Computed values

V15Mn (Cmmm) was studied in r2SCAN meta-GGA, where its dNN(V–Mn) equals 2.54 Å and its dNN(V–V) equals 2.56 Å. YAu7Al5 (Imm2) was studied in r2SCAN meta-GGA, where its dNN(Au–Al) equals 2.60 Å and its dNN(Y–Au) equals 2.85 Å. Within r2SCAN meta-GGA, Mg6Ga5N (R-3c) is found to have a dNN(Mg–N) of 2.17 Å and a dNN(Ga–Ga) of 2.66 Å. Within r2SCAN meta-GGA, Pb4RhSb3O13 (R3m) is found to have a dNN(Sb–O) of 1.96 Å, a dNN(Rh–O) of 2.04 Å and a dNN(Pb–O) of 2.26 Å. Within r2SCAN meta-GGA, Ti6FeSb2 (P-62m) is found to have a dNN(Ti–Fe) of 2.44 Å and a dNN(Ti–Sb) of 2.82 Å. LaIrPtGa2 (P4/nmm) was studied in r2SCAN meta-GGA, where its dNN(Ir–Ga) equals 2.50 Å, its dNN(Pt–Ga) equals 2.52 Å and its dNN(La–Ir) equals 3.26 Å. BaZnGaF7 (P2_1/c) was studied in r2SCAN meta-GGA, where its dNN(Ga–F) equals 1.86 Å, its dNN(Zn–F) equals 1.99 Å and its dNN(Ba–F) equals 2.60 Å. Cs2HgGaI3 (Immm) was studied in r2SCAN+rVV10, where its dNN(Hg–Ga) equals 2.55 Å, its dNN(Ga–I) equals 3.04 Å and its dNN(Cs–I) equals 3.79 Å. Ca2BiNiO6 (P2_1/m) was studied in r2SCAN+U, where its dNN(Ni–O) equals 1.96 Å, its dNN(Bi–O) equals 2.06 Å and its dNN(Ca–O) equals 2.30 Å. Within r2SCAN meta-GGA, V4ZnGaC2 (P-6m2) is found to have a dNN(V–C) of 1.99 Å, a dNN(V–Ga) of 2.69 Å and a dNN(V–Zn) of 2.73 Å. MgCdSe2 (Cm) was studied in r2SCAN+rVV10, where its dNN(Mg–Se) equals 2.56 Å and its dNN(Cd–Se) equals 2.64 Å. Within r2SCAN+rVV10, SnCl2F2 (P-1) is found to have a dNN(Sn–F) of 2.06 Å and a dNN(Sn–Cl) of 2.29 Å. SrNi5Sb3 (Cmcm) was studied in r2SCAN meta-GGA, where its dNN(Ni–Sb) equals 2.46 Å, its dNN(Ni–Ni) equals 2.50 Å and its dNN(Sr–Sb) equals 3.36 Å. Within r2SCAN meta-GGA, Ta4NiAs (I422) is found to have a dNN(Ni–As) of 2.49 Å and a dNN(Ta–Ni) of 2.65 Å. Tl8Br3Cl4 (C2/m) was studied in r2SCAN+rVV10, where its dNN(Tl–Cl) equals 3.14 Å and its dNN(Tl–Br) equals 3.20 Å. Ti3AuZn2 (P4/mmm) was studied in r2SCAN meta-GGA, where its dNN(Ti–Zn) equals 2.77 Å and its dNN(Au–Au) equals 2.86 Å. KCdGeBr5 (C2/c) was studied in r2SCAN+rVV10, where its dNN(Cd–Br) equals 2.59 Å, its dNN(Ge–Br) equals 2.72 Å and its dNN(K–Br) equals 3.24 Å. Within r2SCAN+rVV10, Lu2CAt2 (P-3m1) is found to have a dNN(Lu–C) of 2.53 Å and a dNN(Lu–At) of 3.12 Å. Nb2Ni2Zn (P4/mbm) was studied in r2SCAN meta-GGA, where its dNN(Ni–Ni) equals 2.39 Å, its dNN(Nb–Ni) equals 2.46 Å and its dNN(Ni–Zn) equals 2.66 Å. Within r2SCAN meta-GGA, Y6Au2Al (Immm) is found to have a dNN(Au–Au) of 2.83 Å, a dNN(Y–Au) of 2.84 Å and a dNN(Y–Al) of 3.14 Å. Ca2Cu2Ge3 (Cmcm) was studied in r2SCAN meta-GGA, where its dNN(Ge–Ge) equals 2.45 Å, its dNN(Cu–Ge) equals 2.47 Å and its dNN(Ca–Ge) equals 2.99 Å. Cs2NiH4 (I4/mmm) was studied in r2SCAN meta-GGA, where its dNN(Ni–H) equals 1.53 Å and its dNN(Cs–H) equals 3.11 Å. C12H21NO2 (Cc) was studied in r2SCAN+rVV10, where its dNN(H–O) equals 0.98 Å, its dNN(C–H) equals 1.09 Å, its dNN(C–N) equals 1.16 Å, its dNN(C–O) equals 1.43 Å and its dNN(C–C) equals 1.46 Å. V3Sb(PO4)4 (Pm) was studied in r2SCAN+U, where its dNN(P–O) equals 1.50 Å, its dNN(V–O) equals 1.92 Å and its dNN(Sb–O) equals 2.07 Å. Within r2SCAN meta-GGA, Mn5Ru (C2/m) is found to have a dNN(Mn–Mn) of 2.60 Å and a dNN(Mn–Ru) of 2.64 Å. Au5As3 (Amm2) was studied in r2SCAN meta-GGA, where its dNN(As–As) equals 2.44 Å, its dNN(Au–As) equals 2.56 Å and its dNN(Au–Au) equals 2.83 Å. K2Cr2HAsO10 (P32) was studied in r2SCAN meta-GGA, where its dNN(H–O) equals 1.02 Å, its dNN(Cr–O) equals 1.60 Å, its dNN(As–O) equals 1.63 Å and its dNN(K–O) equals 2.70 Å. Within r2SCAN+rVV10, C18H14N4OS (P2_1) is found to have a dNN(C–H) of 1.08 Å, a dNN(C–O) of 1.22 Å, a dNN(C–N) of 1.29 Å, a dNN(C–C) of 1.38 Å, a dNN(N–N) of 1.39 Å and a dNN(C–S) of 1.66 Å. VCu4Zn5 (P4/mmm) was studied in r2SCAN meta-GGA, where its dNN(Cu–Zn) equals 2.56 Å and its dNN(V–V) equals 2.68 Å. FrYCdS3 (Cmcm) was studied in r2SCAN+rVV10, where its dNN(Cd–S) equals 2.48 Å, its dNN(Y–S) equals 2.78 Å and its dNN(Fr–S) equals 3.56 Å. Within r2SCAN meta-GGA, CoSbSe (Pmn21) is found to have a dNN(Co–Se) of 2.40 Å and a dNN(Co–Sb) of 2.49 Å. TlInSn2Br6 (R3) was studied in r2SCAN+rVV10, where its dNN(Sn–Br) equals 2.77 Å, its dNN(In–Br) equals 3.23 Å and its dNN(Tl–Br) equals 3.33 Å.